Simulation summary

1. trigonal Ba₅V₅O₁₄ [#164], point defect Nb(V) (site 2 of 3), on 1 of 5 sublattice sites: DFT (PBEsol) density of states within about 0.4 eV of the Fermi level 0.384 states/eV per atom, spin polarisation near the Fermi level 52.76 %, net spin moment of the cell 4.95 μB, largest spin moment on one atom 1.355 μB